DFT results

α-cristobalite SiO₂(101) slab bearing 4.9 single silanols (≡Si-OH) per square nanometer of surface, loss peak (mostly the O-H stretch of OH bonded to Hf; the higher in wavenumber of 2 such) in the infrared difference spectrum (after less before, reacting groups only, field normal to the surface, 20 cm-1 line width) of the step Hf-O-H* + SiMe3(NMe2) → Hf-O-SiMe3* + HNMe2 (earlier: HfCl4 binds at O-H and loses Cl as HCl, then H2O replaces the grafted group's Cl with OH, releasing HCl (three times)), A_cell = 1.6 nm²
functional: r2SCAN+rVV10
remark: such values missed their lab check in r2SCAN+rVV10; the product may have lower forms
harmonic frequency: 3928 1/cm